We ran PBEsol on r2SCAN geometries on Rh in solid solution in TaC (space group Fm-3m) (chemical potentials bounded by the elemental phases or spontaneous vacancy formation, competing compounds not considered) (remark: not checked against measurements) and found that its Ta-rich equilibrium activation enthalpy of interstitial diffusion, with its most stable site as the zero of energy is 7.13 eV and its C-rich equilibrium activation enthalpy of interstitial diffusion, with its most stable site as the zero of energy is 7.56 eV.
We ran RPBE on r2SCAN geometries on Pd in solid solution in ZrSi<sub>2</sub> (space group Cmcm) (chemical potentials bounded by the elemental phases or spontaneous vacancy formation, competing compounds not considered) (remark: not checked against measurements) and found that its Zr-rich equilibrium activation enthalpy of interstitial diffusion, with its most stable site as the zero of energy is 3.66 eV and its Si-rich equilibrium activation enthalpy of interstitial diffusion, with its most stable site as the zero of energy is 2.83 eV.